Q: What does RPBE//rev-vdW-DF2 give for MoCl5 adsorbed on Mo(321) with an H precoverage of 10.8 nm⁻² (surface cell area 1.11 nm²) (remark: the same calculation in rev-vdW-DF2 missed its lab check on clean surfaces; it may split as it lands; an adsorbed state may be short-lived)?
A: The change in E_ads with respect to the pristine surface (positive = less strongly bound) is 1.91 eV.

Q: What does RPBE//rev-vdW-DF2 give for HCOOH adsorbed on Ir(111) precovered with 1.9 hfac per nm² (1.61 nm² cell, hfac: hexafluoroacetylacetonate) (remark: the same calculation in rev-vdW-DF2 missed its lab check on clean surfaces; the clean surface's cell may differ in width)?
A: The change in E_ads with respect to the pristine surface (positive = less strongly bound) is 0.18 eV.

Task: estimate the rev-vdW-DF2 result for HCOO adsorbate on Ru(10-15) with a preadsorbed chd density of 1.2 nm⁻² (1.69 nm² cell, chd: 1,3-cyclohexadiene) (remark: this method missed its lab check on clean surfaces; the clean surface's cell may differ in width).
Answer: change in E_ads with respect to the pristine surface (positive = less strongly bound) 0.16 eV

Task: estimate the rev-vdW-DF2 result for SiH3 adsorbed on Rh(211) precovered with 3.7 Si per nm² (1.07 nm² cell) (remark: this method missed its lab check on clean surfaces; an adsorbed state may be short-lived; a bond is so stretched that an adsorbate may be little more than its pieces).
Answer: change in E_ads with respect to the pristine surface (positive = less strongly bound) 0.06 eV